Calculated properties

At the rev-vdW-DF2 level, the band of the O-H stretch of weakly hydrogen-bonded OH bonded to Si (the higher in wavenumber of 2 such; 3 modes per cell) at the reacting site before the step O-H* + SiMe3Cl → O-SiMe2Cl* + CH4 on low-cristobalite SiO₂(101) (single-silanol coverage: 4.9 nm⁻²) (supercell cross-section 1.6 nm²) shows an average length of the bonds undergoing the stretching vibration of 0.976 Å.